Relaxed structures from a DFT study of these cases, among others:
- an antiparallel bilayer of CdI2-type ZnBr2 on ZrS2 in AbC AcB stacking; sites lettered from the bottom, anions in capitals, strained to a common lattice
- an antiparallel bilayer of CdI2-type ZnBr2 on ZrS2 in AbC BaC stacking; sites lettered from the bottom, anions in capitals, strained to a common lattice
- an antiparallel bilayer of CdI2-type ZnBr2 on ZrS2 midway between AbC AcB and AbC BaC stacking; sites lettered from the bottom, anions in capitals, strained to a common lattice
- an antiparallel bilayer of CdI2-type ZnBr2 on ZrS2 in AbC CbA stacking; sites lettered from the bottom, anions in capitals, strained to a common lattice
- an antiparallel bilayer of CdI2-type ZnBr2 on ZrS2 sliding from AbC AcB to AbC BaC stacking; sites lettered from the bottom, anions in capitals, strained to a common lattice
- an antiparallel bilayer of CdI2-type ZnBr2 on ZrS2 with its upper layer shifted 1/6 of the cell's long diagonal from AbC CbA stacking; sites lettered from the bottom, anions in capitals, strained to a common lattice
- an antiparallel bilayer of CdI2-type ZnBr2 on ZrS2 with its upper layer shifted 5/12 of the cell's long diagonal from AbC CbA stacking; sites lettered from the bottom, anions in capitals, strained to a common lattice
- an antiparallel bilayer of CdI2-type ZnBr2 on ZrS2 with its upper layer shifted 7/12 of the cell's long diagonal from AbC CbA stacking; sites lettered from the bottom, anions in capitals, strained to a common lattice

They can include metastable forms, forms that only their symmetry keeps from distorting, and reference structures, such as a clean host or a free molecule. Many lattices were held, and may come from another functional.

A free-standing sheet (2 Br, 2 S, 1 Zn and 1 Zr atoms), relaxed in r2SCAN+rVV10:
6
Lattice="3.1996 -1.8473 0 3.1996 1.8473 0 0 0 24" pbc="T T F"
S 0 0 7.219
Zr 2.133 0 8.652
S 4.266 0 10.085
Br 4.266 0 13.8
Zn 2.133 0 15.291
Br 0 0 16.782

A free-standing sheet (2 Br, 2 S, 1 Zn and 1 Zr atoms), relaxed in r2SCAN+rVV10 with the layers' lateral shift held:
6
Lattice="3.1996 -1.8473 0 3.1996 1.8473 0 0 0 24" pbc="T T F"
S 0 0 7.339
Zr 2.136 0 8.773
S 4.263 0 10.206
Br 5.348 0 13.679
Zn 3.195 0 15.17
Br 1.055 0 16.661

A free-standing sheet (2 Br, 2 S, 1 Zn and 1 Zr atoms), relaxed in r2SCAN+rVV10:
6
Lattice="3.1996 -1.8473 0 3.1996 1.8473 0 0 0 24" pbc="T T F"
S 0 0 7.501
Zr 2.133 0 8.935
S 4.266 0 10.369
Br 0 0 13.518
Zn 4.266 0 15.007
Br 2.133 0 16.498

A free-standing sheet (2 Br, 2 S, 1 Zn and 1 Zr atoms), relaxed in r2SCAN+rVV10 with the layers' lateral shift held:
6
Lattice="3.1996 -1.8473 0 3.1996 1.8473 0 0 0 24" pbc="T T F"
S 0 0 7.47
Zr 2.132 0 8.904
S 4.267 0 10.338
Br 0.529 0 13.549
Zn 4.801 0 15.039
Br 2.67 0 16.53

A free-standing sheet (2 Br, 2 S, 1 Zn and 1 Zr atoms), relaxed in r2SCAN+rVV10 with the layers' lateral shift held:
6
Lattice="3.1996 -1.8473 0 3.1996 1.8473 0 0 0 24" pbc="T T F"
S 0 0 7.439
Zr 2.133 0 8.873
S 4.266 0 10.307
Br 1.068 0 13.58
Zn 5.332 0 15.07
Br 3.199 0 16.56

A free-standing sheet (2 Br, 2 S, 1 Zn and 1 Zr atoms), relaxed in r2SCAN+rVV10 with the layers' lateral shift held:
6
Lattice="3.1996 -1.8473 0 3.1996 1.8473 0 0 0 24" pbc="T T F"
S 0 0 7.447
Zr 2.134 0 8.88
S 4.265 0 10.314
Br 1.605 0 13.572
Zn 5.864 0 15.062
Br 3.729 0 16.553

A free-standing sheet (2 Br, 2 S, 1 Zn and 1 Zr atoms), relaxed in r2SCAN+rVV10:
6
Lattice="3.1996 -1.8473 0 3.1996 1.8473 0 0 0 24" pbc="T T F"
S 0 0 7.468
Zr 2.133 0 8.902
S 4.266 0 10.336
Br 2.133 0 13.551
Zn 0 0 15.041
Br 4.266 0 16.531

A free-standing sheet (2 Br, 2 S, 1 Zn and 1 Zr atoms), relaxed in r2SCAN+rVV10 with the layers' lateral shift held:
6
Lattice="3.1996 -1.8473 0 3.1996 1.8473 0 0 0 24" pbc="T T F"
S 0 0 7.334
Zr 2.13 0 8.767
S 4.269 0 10.201
Br 3.183 0 13.685
Zn 1.071 0 15.176
Br 5.345 0 16.667

A free-standing sheet (2 Br, 2 S, 1 Zn and 1 Zr atoms), relaxed in rev-vdW-DF2:
6
Lattice="3.1963 -1.8454 0 3.1963 1.8454 0 0 0 24" pbc="T T F"
S 0 0 7.228
Zr 2.131 0 8.669
S 4.262 0 10.111
Br 4.262 0 13.746
Zn 2.131 0 15.26
Br 0 0 16.773

A free-standing sheet (2 Br, 2 S, 1 Zn and 1 Zr atoms), relaxed in rev-vdW-DF2 with the layers' lateral shift held:
6
Lattice="3.1963 -1.8454 0 3.1963 1.8454 0 0 0 24" pbc="T T F"
S 0 0 7.344
Zr 2.134 0 8.786
S 4.258 0 10.227
Br 5.346 0 13.63
Zn 3.191 0 15.144
Br 1.052 0 16.657

A free-standing sheet (2 Br, 2 S, 1 Zn and 1 Zr atoms), relaxed in rev-vdW-DF2:
6
Lattice="3.1963 -1.8454 0 3.1963 1.8454 0 0 0 24" pbc="T T F"
S 0 0 7.498
Zr 2.131 0 8.939
S 4.262 0 10.382
Br 0 0 13.477
Zn 4.262 0 14.99
Br 2.131 0 16.502

A free-standing sheet (2 Br, 2 S, 1 Zn and 1 Zr atoms), relaxed in rev-vdW-DF2 with the layers' lateral shift held:
6
Lattice="3.1963 -1.8454 0 3.1963 1.8454 0 0 0 24" pbc="T T F"
S -0.001 0 7.471
Zr 2.13 0 8.912
S 4.263 0 10.355
Br 0.528 0 13.504
Zn 4.796 0 15.017
Br 2.668 0 16.529

A free-standing sheet (2 Br, 2 S, 1 Zn and 1 Zr atoms), relaxed in rev-vdW-DF2 with the layers' lateral shift held:
6
Lattice="3.1963 -1.8454 0 3.1963 1.8454 0 0 0 24" pbc="T T F"
S 0 0 7.436
Zr 2.131 0 8.877
S 4.262 0 10.32
Br 1.066 0 13.539
Zn 5.327 0 15.052
Br 3.196 0 16.564

A free-standing sheet (2 Br, 2 S, 1 Zn and 1 Zr atoms), relaxed in rev-vdW-DF2 with the layers' lateral shift held:
6
Lattice="3.1963 -1.8454 0 3.1963 1.8454 0 0 0 24" pbc="T T F"
S 0 0 7.442
Zr 2.132 0 8.883
S 4.261 0 10.326
Br 1.605 0 13.532
Zn 5.858 0 15.046
Br 3.725 0 16.558

A free-standing sheet (2 Br, 2 S, 1 Zn and 1 Zr atoms), relaxed in rev-vdW-DF2:
6
Lattice="3.1963 -1.8454 0 3.1963 1.8454 0 0 0 24" pbc="T T F"
S 0 0 7.466
Zr 2.131 0 8.907
S 4.262 0 10.35
Br 2.131 0 13.509
Zn 0 0 15.022
Br 4.262 0 16.535

A free-standing sheet (2 Br, 2 S, 1 Zn and 1 Zr atoms), relaxed in rev-vdW-DF2 with the layers' lateral shift held:
6
Lattice="3.1963 -1.8454 0 3.1963 1.8454 0 0 0 24" pbc="T T F"
S 0 0 7.339
Zr 2.127 0 8.78
S 4.265 0 10.222
Br 3.177 0 13.635
Zn 1.071 0 15.149
Br 5.341 0 16.662

A free-standing sheet (2 Br, 2 S, 1 Zn and 1 Zr atoms), relaxed in optB86b-vdW:
6
Lattice="3.1908 -1.8422 0 3.1908 1.8422 0 0 0 24" pbc="T T F"
S 0 0 7.227
Zr 2.127 0 8.672
S 4.254 0 10.116
Br 4.254 0 13.747
Zn 2.127 0 15.261
Br 0 0 16.774

A free-standing sheet (2 Br, 2 S, 1 Zn and 1 Zr atoms), relaxed in optB86b-vdW with the layers' lateral shift held:
6
Lattice="3.1908 -1.8422 0 3.1908 1.8422 0 0 0 24" pbc="T T F"
S 0 0 7.342
Zr 2.131 0 8.786
S 4.251 0 10.231
Br 5.337 0 13.633
Zn 3.185 0 15.147
Br 1.05 0 16.659

A free-standing sheet (2 Br, 2 S, 1 Zn and 1 Zr atoms), relaxed in optB86b-vdW:
6
Lattice="3.1908 -1.8422 0 3.1908 1.8422 0 0 0 24" pbc="T T F"
S 0 0 7.494
Zr 2.127 0 8.938
S 4.254 0 10.384
Br 0 0 13.481
Zn 4.254 0 14.994
Br 2.127 0 16.506

A free-standing sheet (2 Br, 2 S, 1 Zn and 1 Zr atoms), relaxed in optB86b-vdW with the layers' lateral shift held:
6
Lattice="3.1908 -1.8422 0 3.1908 1.8422 0 0 0 24" pbc="T T F"
S 6.381 0 7.467
Zr 2.127 0 8.911
S 4.256 0 10.357
Br 0.527 0 13.508
Zn 4.787 0 15.021
Br 2.663 0 16.533

A free-standing sheet (2 Br, 2 S, 1 Zn and 1 Zr atoms), relaxed in optB86b-vdW with the layers' lateral shift held:
6
Lattice="3.1908 -1.8422 0 3.1908 1.8422 0 0 0 24" pbc="T T F"
S 0 0 7.433
Zr 2.127 0 8.877
S 4.254 0 10.322
Br 1.064 0 13.542
Zn 5.318 0 15.055
Br 3.191 0 16.567

A free-standing sheet (2 Br, 2 S, 1 Zn and 1 Zr atoms), relaxed in optB86b-vdW with the layers' lateral shift held:
6
Lattice="3.1908 -1.8422 0 3.1908 1.8422 0 0 0 24" pbc="T T F"
S 0 0 7.44
Zr 2.129 0 8.884
S 4.253 0 10.329
Br 1.602 0 13.535
Zn 5.848 0 15.048
Br 3.718 0 16.561

A free-standing sheet (2 Br, 2 S, 1 Zn and 1 Zr atoms), relaxed in optB86b-vdW:
6
Lattice="3.1908 -1.8422 0 3.1908 1.8422 0 0 0 24" pbc="T T F"
S 0 0 7.461
Zr 2.127 0 8.905
S 4.254 0 10.351
Br 2.127 0 13.514
Zn 0 0 15.026
Br 4.254 0 16.539

A free-standing sheet (2 Br, 2 S, 1 Zn and 1 Zr atoms), relaxed in optB86b-vdW with the layers' lateral shift held:
6
Lattice="3.1908 -1.8422 0 3.1908 1.8422 0 0 0 24" pbc="T T F"
S 0 0 7.336
Zr 2.124 0 8.78
S 4.258 0 10.225
Br 3.171 0 13.639
Zn 1.069 0 15.152
Br 5.332 0 16.665

A free-standing sheet (2 Br, 2 S, 1 Zn and 1 Zr atoms), relaxed in LDA:
6
Lattice="3.1397 -1.8127 0 3.1397 1.8127 0 0 0 24" pbc="T T F"
S 0 0 7.319
Zr 2.093 0 8.754
S 4.186 0 10.191
Br 4.186 0 13.732
Zn 2.093 0 15.208
Br 0 0 16.682

A free-standing sheet (2 Br, 2 S, 1 Zn and 1 Zr atoms), relaxed in LDA with the layers' lateral shift held:
6
Lattice="3.1397 -1.8127 0 3.1397 1.8127 0 0 0 24" pbc="T T F"
S 0 0 7.436
Zr 2.096 0 8.871
S 4.184 0 10.309
Br 5.245 0 13.614
Zn 3.136 0 15.09
Br 1.038 0 16.565

A free-standing sheet (2 Br, 2 S, 1 Zn and 1 Zr atoms), relaxed in LDA:
6
Lattice="3.1397 -1.8127 0 3.1397 1.8127 0 0 0 24" pbc="T T F"
S 0 0 7.608
Zr 2.093 0 9.044
S 4.186 0 10.484
Br 0 0 13.442
Zn 4.186 0 14.917
Br 2.093 0 16.391

A free-standing sheet (2 Br, 2 S, 1 Zn and 1 Zr atoms), relaxed in LDA with the layers' lateral shift held:
6
Lattice="3.1397 -1.8127 0 3.1397 1.8127 0 0 0 24" pbc="T T F"
S 6.279 0 7.577
Zr 2.093 0 9.013
S 4.187 0 10.452
Br 0.519 0 13.473
Zn 4.711 0 14.948
Br 2.619 0 16.422

A free-standing sheet (2 Br, 2 S, 1 Zn and 1 Zr atoms), relaxed in LDA with the layers' lateral shift held:
6
Lattice="3.1397 -1.8127 0 3.1397 1.8127 0 0 0 24" pbc="T T F"
S -0.001 0 7.538
Zr 2.094 0 8.973
S 4.186 0 10.412
Br 1.047 0 13.513
Zn 5.233 0 14.989
Br 3.139 0 16.463

A free-standing sheet (2 Br, 2 S, 1 Zn and 1 Zr atoms), relaxed in LDA with the layers' lateral shift held:
6
Lattice="3.1397 -1.8127 0 3.1397 1.8127 0 0 0 24" pbc="T T F"
S -0.001 0 7.542
Zr 2.095 0 8.977
S 4.185 0 10.416
Br 1.575 0 13.508
Zn 5.755 0 14.985
Br 3.66 0 16.459

A free-standing sheet (2 Br, 2 S, 1 Zn and 1 Zr atoms), relaxed in LDA:
6
Lattice="3.1397 -1.8127 0 3.1397 1.8127 0 0 0 24" pbc="T T F"
S 0 0 7.559
Zr 2.093 0 8.994
S 4.186 0 10.433
Br 2.093 0 13.491
Zn 0 0 14.967
Br 4.186 0 16.441

A free-standing sheet (2 Br, 2 S, 1 Zn and 1 Zr atoms), relaxed in LDA with the layers' lateral shift held:
6
Lattice="3.1397 -1.8127 0 3.1397 1.8127 0 0 0 24" pbc="T T F"
S 0 0 7.426
Zr 2.091 0 8.861
S 4.188 0 10.299
Br 3.128 0 13.625
Zn 1.05 0 15.101
Br 5.241 0 16.575

A free-standing sheet (2 Br, 2 S, 1 Zn and 1 Zr atoms), relaxed in r2SCAN+rVV10 with the layers' lateral shift held:
6
Lattice="3.1996 -1.8473 0 3.1996 1.8473 0 0 0 24" pbc="T T F"
S 3.199 1.846 7.392
Zr 2.133 -0.002 8.825
S 4.266 0.003 10.259
Br 1.068 0.45 13.627
Zn 5.332 0.465 15.118
Br 3.199 0.47 16.608
